Calculated properties

## the gas-phase dissociative electron attachment e⁻ + Mg(NCO)2 → Mg(NCO) + NCO⁻
B2GP-PLYP-D3(BJ)//ωB97X-D3(BJ) results
remark: not checked against measurements
minimum energy thermochemically required for the reaction at 0 K: 1.22 eV